DFT results

DFT-r2SCAN gives platinum copper silicide (Pt₁₅CuSi₈) (I-4m2) a heat of formation of -0.72 eV/atom.
DFT-r2SCAN predicts that the Hg-Cd-Pb compound HgCd₃Pb₂ (R-3m) has a heat of formation of 0.03 eV/atom.
r2SCAN+rVV10 gives the La-Sn compound LaSn₅ (Pmma) a heat of formation of -0.35 eV/atom.
DFT-HSE06 gives Sr₂Zn₃As₂O₂ (I4/mmm) a heat of formation of -1.39 eV/atom.
r2SCAN+rVV10 gives the Dy-Au-Bi compound Dy₂AuBi₄ (P-4m2) a heat of formation of -0.63 eV/atom.
r2SCAN+rVV10 predicts that AgCu₈Hg₄Si₃Te₈Se₈ (C2) has a heat of formation of -0.18 eV/atom.
r2SCAN+rVV10 gives zinc zirconium niobium oxide (ZnZrNb₂O₈) (P2) a heat of formation of -2.96 eV/atom.
DFT-r2SCAN gives Cu3SbTe4 (I-42m) a heat of formation of -0.09 eV/atom.